First-principles data

HSE06 on r2SCAN geometries predicts that a Ga atom (neighbours O at 1.86, 1.89 and 1.91 Å; H at 1.63 Å; nearest metal Zn at 2.69 Å; 1.63 Å from the defect) at an O vacancy holding one H (charge -1; as H on metal; the missing O was bonded to 1 In, 1 Ga and 1 Zn; nearest metals In at 1.5 Å, Ga at 1.7 Å, Zn at 1.9 Å, Zn at 3.4 Å and Zn at 3.4 Å) in a-InGaZnO₄ (low density, 5.24 g/cc) (remark: such values missed their lab check; a learned potential made the glass; metals trap two of the electrons, and in HSE06 such forms are almost never as stable as charge +1) has a ⁷¹Ga C_Q of 32.6 MHz and a quadrupole asymmetry parameter η of 0.32.